{"compound": "α-cristobalite SiO2(101) with 4.9 NH2 per nm²", "system": "reaction N-H* + SiMe3(NMe2) → N-SiMe3* + HNMe2 (SiMe3(NMe2) = (dimethylamino)trimethylsilane), 1.63 nm² cell, gas at 10 Pa", "method": "transition-state theory on rev-vdW-DF2//r2SCAN+rVV10", "remark": "this method missed its lab check on sticking probabilities; the slab has a lower form; the surface is metastable, as it has a lower form", "Arrhenius activation energy E_a with the adsorbed state as initial state, T = 250 °C [eV]": 1.26, "decadic logarithm of the rate coefficient in s⁻¹ for reaction out of the adsorbed state at 250 °C": -1.7, "log10 of the rate constant of the reverse reaction in s⁻¹ at 250 °C": -2.8, "log10 γ (γ = reaction probability per collision) at 250 °C": -14.0}
{"compound": "tantalum disilicide", "space_group": "No. 180", "system": "V_Ta–V_Si complex", "method": "r²SCAN", "remark": "not checked against measurements; a lower path may exist", "migration volume in the basal plane [Å^3]": 0.0, "harmonic TST attempt frequency (Vineyard) for basal-plane hops [THz]": 27, "modulus of the saddle-point imaginary phonon frequency for migration perpendicular to the c axis [THz]": 2.2}
{"compound": "perovskite SrTiO3:Bi,Li (1 Bi_Sr + 1 Li_Sr per 4 f.u.)", "system": "stress-free Pm cell, most stable ordering found, pseudocubic frame with a ≤ b ≤ c, single-domain state at 0 K, strain held fixed", "method": "PBEsol", "remark": "the same calculation in r2SCAN+rVV10 missed its lab check; the cell is polar, so this may be a frozen ferroelectric's response; omits the quantum motion that keeps real SrTiO3 non-polar", "mean static dielectric constant ε_0": 70.1, "a-axis static dielectric constant": 77.9, "static κ along the b axis": 93.0, "ε_c(0)": 39.5}
{"compound": "the product complex of the gas-phase ligand exchange Rh(CH2CHCH2)3 + AlI3 → Rh(CH2CHCH2)2I + Al(CH2CHCH2)I2", "system": "singlet", "method": "ωB97X-D3(BJ)", "d(Al–C) for the bond formed by the reaction [Å]": 1.95, "bond order (Mayer) of the Al–C bond formed on going from reactants to products": 1.17}
{"compound": "MgO", "space_group": "Fm-3m", "system": "slip by 1/2[1-10] on (110), under 2% tensile biaxial strain in the plane", "method": "r²SCAN", "remark": "not checked against measurements", "unstable stacking energy, atoms relaxed only perpendicular to the fault plane [mJ/m²]": 935, "fractional slip displacement at the energy maximum, relaxed only along the plane normal": 0.5, "ideal shear strength (atoms relaxed only normal to the slip plane) [GPa]": 12.18}
{"compound": "unsupported (111) nanosheet comprising 5 cationic layers of orthorhombic Pca21-ZrO2", "system": "biaxially strained by +3%, bare surfaces, polar axis [001]", "method": "LDA on r2SCAN+rVV10 geometries", "remark": "not checked against measurements; includes the effect of the field from its faces' net charge", "surface excess energy per unit area, averaged over both sides and referenced to the equally strained crystal [J/m^2]": 1.478, "energy relative to the unstrained bulk monoclinic (P21/c) phase [meV per cation]": 584.9}
{"compound": "Ni in place of one Nb atom 4.1 Å below the Si-terminated NbSi2(10-12) surface", "method": "BEEF-vdW on rescaled rev-vdW-DF2 geometries", "remark": "the same calculation in rev-vdW-DF2 missed its lab check on pure metals", "E_sub (Ni replacing Nb, vs. solid Nb and FM solid Ni) [eV]": 2.35}
{"compound": "a-HfO2/a-InGaZn4O7 stack", "system": "model's 9 O atoms bonded to two Zn, one Ga and one In in the amorphous InGaZn4O7 in a stack", "method": "PBEsol on HSE06 geometries", "remark": "atoms' shifts narrowly missed their lab check; one small model of the interface", "mean initial-state O 1s core-level shift (CLS), referenced to the average BE inside the a-InGaZn4O7 [eV]": 0.17, "lowest initial-state contribution to the oxygen 1s chemical shift from the mean peak position inside the amorphous InGaZn4O7 [eV]": -0.39, "highest initial-state contribution to the oxygen 1s binding-energy shift relative to the mean line inside the a-InGaZn4O7 [eV]": 0.60}